Simulation summary

Q: What does r2SCAN+U give for K2NiF5 (P4/mmm)?
A: The net magnetization is 0.00 μ_B/atom.

Q: What does r2SCAN+U give for NaFeF4 (sodium tetrafluoroferrate(III)) (I4_1md)?
A: The net magnetization is 0.00 μ_B/atom.

Q: What does PBE give for Li2SnO3 (C2/m)?
A: The net magnetization is 0.00 μ_B/atom.

Task: estimate the r2SCAN result for Ni2NbGe (Fm-3m).
Answer: net magnetization 0.00 μ_B/atom